Calculated properties

With HISS, we obtain for PtSnHfS6 in P312, No. 149 a theoretical E_g (direct) of 2.746 eV and a hole effective mass (harmonic mean over directions) of 1.097 m₀. With PBEsol, we obtain for the point defect As_P in Ni4TiP2 in P42/mnm, No. 136 (site fraction 1/8) an average DOS within approximately ±0.4 eV of the Fermi level of 0.759 states/eV per atom. With HSEsol, we obtain for the (010) surface of CoNiB in Fdd2 (6.9 Å film) an average DOS within approximately ±0.2 eV of the Fermi level of 0.442 states/eV per atom. With r²SCAN, we obtain for Bi3In4SbS8 in R-3m, No. 166 (remark: doubtful: the cell and its end members may not have kept one structure) an enthalpy of mixing ΔH_mix from the R-3m end members InBiS2 and InSbS2 of -0.972 meV per atom. Calculations on an Al2In3P3Sb2(11-20) slab in R3m, No. 160 (4.2 Å thick film) with AM05 yield a theoretical E_g (direct) of 1.764 eV. Calculations on the point defect N_O (3-fold site) in Ni4MgO8 in R-3m, No. 166 (3.12% N doping) with PBEsol yield a cell spin magnetic moment of 6.917 μB and a highest spin moment of any atom of 1.334 μB. With HSE06, we obtain for SnAgTlFCl5 in Imm2, No. 44 (remark: doubtful: it includes the strain energy of another functional's geometry) an enthalpy of mixing ΔH_mix from the I4mm end members Tl2SnFCl5 and Ag2SnFCl5 of 5.199 meV per atom. With optB88-vdW, we obtain for Rh2V3Ta3 in R32, No. 155 (remark: doubtful: it includes the strain energy of another functional's geometry) a heat of formation of -0.3 eV/atom. With HSE06, we obtain for NiHf3O in Cmcm, No. 63 (remark: doubtful: it includes the strain energy of another functional's geometry) a heat of formation of -1.3 eV/atom. Calculations on a Zn3CdS3Se(010) slab in Cm, No. 8 (7.8 Å thick film) with r²SCAN yield a VBM depth below vacuum of 6.3 eV. Calculations on rhombohedral Bi in R-3m with vdW-DF3-opt2 (remark: doubtful) yield an average DOS within approximately ±0.4 eV of the Fermi level of 0.195 states/eV per atom. With optB88-vdW, we obtain for Hf2V2SiGe in Cmcm (remark: doubtful: it includes the strain energy of another functional's geometry) a heat of formation of -0.6 eV/atom. Calculations on the point defect B_C (next to 2 Ti and 4 Zr) in Ti2ZrC3 in I4/mmm, No. 139 (site fraction 1/15) with LDA (remark: doubtful: it includes the strain energy of another functional's geometry) yield a substitution energy E_sub of 1.2 eV. Calculations on La5InTe4 in I4/m with rVV10 yield an average DOS within approximately ±0.4 eV of the Fermi level of 0.586 states/eV per atom. With MACE-MPA-0 (machine-learned potential), we obtain for PtCo2 in Pnma, No. 62 a mean atomic volume of 13 Å³/atom. Calculations on an Al2Cu3Au(001) slab in I41/amd, No. 141 (11.5 Å thick film) with HSE06 (remark: doubtful) yield an average DOS within approximately ±0.2 eV of the Fermi level of 0.316 states/eV per atom. Calculations on the point defect Se_Te in SnCdCu2Te4 in I-42m, No. 121 (site fraction 1/16) with HSE06 yield a theoretical energy separation between the highest filled and lowest empty states of 0.650 eV. With HSE06, we obtain for the (010) surface of MnFeS3 in P21/m (11.3 Å film) (remark: doubtful) an E_vac − E_F of 5.4 eV. With r²SCAN, we obtain for the (010) surface of La5Ag4 in C2/m (8.0 Å film) a surface formation energy of 0.8 J/m^2. Calculations on tetraberyllium boride (Be4B) in P4/nmm, No. 129 with PBEsol yield a theoretical bandgap energy of 0.0 eV. With PBEsol, we obtain for an Al2AgAu2Mg(10-10) slab in P-3m1, No. 164 (11.6 Å thick film) a surface formation energy of 1.3 J/m^2. Calculations on Ti4C2AsP in P-6m2, No. 187 with PBEsol yield a heat of formation of -1.0 eV/atom. With r2SCAN+SOC, we obtain for the point defect Al_In (next to 2 Ir) in In4IrBa in Pmma, No. 51 (site fraction 1/16) an average DOS within approximately ±0.4 eV of the Fermi level of 0.344 states/eV per atom. Calculations on the neutral point defect O_i in InCd2SbO6 in R3, No. 146 (30-atom cell, μ_i = μ_i(pure element)) with PBEsol yield a ΔE_f of 1.6 eV.